BeMg3Hg3Se7 [R3m] by PBEsol+D3(BJ) → formation energy -0.62 eV/atom